DFT results

DFT-LDA run on ZnSn₃O₄ (P4mm) (remark: doubtful: it includes the strain energy of another functional's geometry) finished: enthalpy of formation = -1.28 eV per atom
r²SCAN run on Mg2ZnO3 (P-3m1), +0.8% uniaxial strain along [1-100] finished: calculated direct band gap = 3.924 eV